| crystal | space group | case | experiment | method | remark | result |
|---|---|---|---|---|---|---|
| Cu-Au-Sn compound CuAuSn | I4/mmm | - | - | DFT-HSE06 | - | average DOS within approximately ±0.4 eV of the Fermi level 0.244 states/eV per atom |
| ordered Ga₀.₂₅Al₀.₇₅As₀.₂₅Sb₀.₇₅ (11-20) | P3m1 | thickness t = 4.3 Å | - | DFT-r2SCAN | - | calculated minimum direct band gap 1.910 eV |
| Ba3Sr4O7 | Immm | - | - | CAM-B3LYP | - | calculated width of the largest electronic gap close to EF 7.048 eV; calculated HOMO-LUMO gap 7.048 eV |
| wurtzite cadmium sulphide | P6₃mc | - | band gap 2.5 eV (wurtzite) | r2SCAN+D3(BJ)-ATM | - | calculated width of the largest electronic gap close to EF 1.661 eV; calculated HOMO-LUMO gap 1.661 eV |
| scandium aluminum nitride (ScAl₅N₆) | P3m1 | - | - | DFT-HSE06 | - | calculated width of the largest electronic gap close to EF 4.345 eV; calculated HOMO-LUMO gap 4.345 eV |
| tungsten(VI) oxide | P-42₁m | Pd(W), 1 in every 8 substituted | undoped WO3 (phase not stated): band gap 2.8 eV (indirect, approximate) | DFT-HSE06 | doubtful: the cell isn't fully relaxed | calculated width of the largest electronic gap close to EF 1.499 eV; calculated HOMO-LUMO gap 1.499 eV; total spin moment ms of the cell 2 Bohr magnetons; largest single-site spin moment (m_max) 0.826 Bohr magnetons |
| strontium magnesium rhodium arsenide (Sr₂MgRh₄As₃) | C222 | Au(Rh) (site 2 of 3), 1 in every 12 substituted | - | DFT-r2SCAN | - | average DOS within approximately ±0.4 eV of the Fermi level 0.554 states/eV per atom |
| Ca6NiRhCu2 | Pm | - | - | DFT-r2SCAN | - | average DOS within approximately ±0.4 eV of the Fermi level 0.468 states/eV per atom; excess enthalpy over a mechanical mixture of P21/m Ca₃RhCu and P21/m Ca₃NiCu 1.739 meV per atom |
| SrHf15C16 | Im-3m | - | - | DFT-r2SCAN | - | unit-cell edge length a 9.351 Å |
| Mn-Fe-Sn compound MnFeSn₄ | I422 | (100) surface, thickness t = 9.7 Å | - | DFT (LDA) | - | average DOS within approximately ±0.2 eV of the Fermi level 0.937 states/eV per atom; spin polarisation near the Fermi level -28.42 %; largest single-site spin moment (m_max) 2.804 Bohr magnetons |
| lutetium scandate | P6₃/mmc | - | - | vdW-DF-cx | - | electron band mass 0.88 m₀ |
| ordered In₀.₅Al₀.₅P₀.₅Sb₀.₅ (11-20) | P3m1 | thickness t = 6.3 Å | - | mBEEF | - | E_vac − E_CBM 4.53 eV |
| silver cadmium aluminum selenide (AgCd₂AlSe₄) | I-42m | (100) surface, thickness t = 9.0 Å | - | DFT (LDA) | - | E_vac − E_CBM 4.97 eV |
| Co-Cu-Al compound CoCu₂Al₃ | P3m1 | Cᵢ×, supercell of 54 atoms | - | vdW-DF | - | average DOS within approximately ±0.4 eV of the Fermi level 0.476 states/eV per atom; spin polarisation near the Fermi level -12.17 %; total spin moment ms of the cell 3.908 Bohr magnetons; largest single-site spin moment (m_max) 0.565 Bohr magnetons |
| Zr5In | P-62m | Cd substituting for In, 1 in 6 | - | PET-MAD-S 1.6 (machine-learned potential) | - | substitution energy E_sub 0.69 eV |
| ordered Cd₀.₂₅Zn₀.₇₅Te (010) | Cm | thickness t = 6.5 Å | - | CHGNet 0.3.0+D3(BJ) (machine-learned potential) | - | surface energy σ 0.28 J/m^2 |
| Fe2NiGa | I4/mmm | (100) surface, 3.5 Å film | - | LDA+SOC | - | work function Φ 4.74 eV |
| Ir₆SnGe₂B₆ | Fmmm | - | - | DFT-r2SCAN | - | crystallographic density Dx 13.50 g/cm3; mean nearest-neighbor separation 2.266 Å; unit-cell edge length a 4.506 Å; b-axis length 11.85 Å; c-axis lattice parameter 13.66 Å; mean separation ⟨d⟩ between germanium and its 8 closest neighbors 2.697 Å |
| Sr-Ni-Ag compound Sr₃NiAg | C2/m | (010) surface, thickness t = 8.2 Å | - | WC | doubtful: the cells may differ in a second way, such as a distortion that only some of them made, so their differences needn't come from the stated change | average DOS within approximately ±0.2 eV of the Fermi level 0.626 states/eV per atom |
| ordered Na₀.₅Li₀.₅BeAs (11-20) | P-3m1 | thickness t = 3.8 Å | - | sX-LDA | - | calculated band-gap energy 1.85 eV |
| Ag7Al | P-1 | neutral H interstitial, 24-atom cell | - | DFT-PBEsol | - | average DOS within approximately ±0.4 eV of the Fermi level 0.259 states/eV per atom |
| Ti-Nb-Fe-Co compound Ti₆Nb₃Fe₂Co | Cmmm | - | - | PET-OMat-S (machine-learned potential) | - | bulk modulus 148 GPa |
| Np-Pd-In compound Np₂Pd₂In | P4/mbm | (100) surface, thickness t = 3.8 Å | - | DFT-PBEsol | not the ground state | spin polarisation near the Fermi level 87.33 %; largest single-site spin moment (m_max) 3.745 Bohr magnetons |
| Cr-Ag compound CrAg₈ | I4/mmm | - | - | DFT-r2SCAN | - | unit-cell edge length a 8.694 Å; c-axis lattice parameter 4.099 Å; crystallographic density Dx 9.807 g/cm3; mean nearest-neighbor separation 2.886 Å; shortest interatomic distance d_min 2.881 Å |
| LaSb | P4/mmm | (110) surface, 17.5 Å film | - | MGGAC | doubtful | average DOS within approximately ±0.2 eV of the Fermi level 0.400 states/eV per atom |
| hafnium vanadium oxide (HfVO₄) | - | (001) surface slab, ~10 Å thick ({110} of the parent tetragonal lattice), outermost O replaced by Se | - | HISS | - | calculated band-gap energy 0.00 eV |
| niobium palladium silicide (NbPdSi) | Pnma | (010) surface, thickness t = 3.7 Å | - | HSE12s | doubtful: it includes the strain energy of another functional's geometry | surface energy σ 2.19 J/m^2 |
| magnesium yttrium germanide (MgYGe) | I4/mmm | Sb(Ge), 1 in every 10 substituted | - | DFT-HSE06 | - | substitution energy E_sub -0.61 eV |
| scandium lead hafnium oxide (Sc₂PbHfO₆) | R3 | - | - | DFT-HSE06 | - | unit-cell edge length a 5.546 Å; c-axis lattice parameter 14.66 Å |
| ruthenium germanide (Ru₃Ge) | P6₃/mmc | - | - | PET-OMAD-S (machine-learned potential) | - | bulk modulus 275 GPa |
| CaMgSi₂P₄ | I-4 | - | - | optB88-vdW | - | electron band mass 0.26 m₀ |
| Cr-Pt-Ni compound CrPtNi₃ | C2/m | - | - | DFT-HSE06 | - | calculated band-gap energy 0.00 eV |